Simulation summary

Q: What does r2SCAN+SOC give for MgBiO3 (Pnma) (remark: The undoped crystal's own electrons and holes change the coefficient by 10 μV/K or more up to 10²¹ per cm³ at 300 K, up to 10²¹ at 600 K and up to 10²¹ at 900 K, and the second set's often at heavier doping and lower temperature too. Those values hang on the overlap, and on giving electrons and holes the same relaxation time. r2SCAN can close a real gap. HSE06 gives these bands no gap)?
A: The undoped thermopower at 300 K with ∇T along a is 12 uV/K, the undoped thermopower at 600 K with ∇T along a is 11 uV/K, the undoped thermopower at 900 K with ∇T along a is 10 uV/K, the intrinsic Seebeck coefficient along the b axis at 300 K is 4 uV/K, the intrinsic Seebeck coefficient along the b axis at 600 K is 7 uV/K and the intrinsic Seebeck coefficient along the b axis at 900 K is 14 uV/K.

Q: What does HSE06+SOC give for HgAg2GeTe2Se2 (C2)?
A: The undoped Seebeck coefficient along the third-best conducting direction at 300 K is -662 uV/K, the undoped Seebeck coefficient along the third-best conducting direction at 600 K is -350 uV/K and the undoped Seebeck coefficient along the third-best conducting direction at 900 K is -253 uV/K.

Q: What does r2SCAN+SOC give for Cd2OS (I-42d) (remark: The undoped crystal's own electrons and holes change the coefficient by 10 μV/K or more up to 10¹⁸ per cm³ at 600 K and up to 10¹⁹ at 900 K, and the second set's often at heavier doping and lower temperature too. Those values, of which some even have their sign reversed, hang on the gap, and on giving electrons and holes the same relaxation time. r2SCAN usually makes a gap too narrow. HSE06 gives these bands a gap of 1.33 eV)?
A: The 600 K thermoelectric power (TEP) without doping is -453 uV/K and the 900 K thermoelectric power (TEP) without doping is -300 uV/K.

Task: estimate the r2SCAN+SOC result for InBi2AgS5 (Cmc21) (remark: The undoped crystal's own electrons and holes change the coefficient by 10 μV/K or more up to 10¹⁸ per cm³ at 900 K, and the second set's often at heavier doping and lower temperature too. Those values hang on the gap, and on giving electrons and holes the same relaxation time. r2SCAN usually makes a gap too narrow. HSE06 gives these bands a gap of 1.51 eV).
Answer: undoped thermopower at 600 K with ∇T along a -142 uV/K, undoped thermopower at 900 K with ∇T along a -50 uV/K, intrinsic Seebeck coefficient along the b axis at 600 K -284 uV/K, intrinsic Seebeck coefficient along the b axis at 900 K -287 uV/K, intrinsic c-axis thermopower at 600 K -601 uV/K and intrinsic c-axis thermopower at 900 K -415 uV/K